First-principles data

| Compound | Space group | Functional | Computed band-gap energy [eV] | observed |
|---|---|---|---|---|
| C49 HfSi2 | Cmcm | DFT-PBEsol | 0.00 | band gap = 0 eV (metallic, no gap) |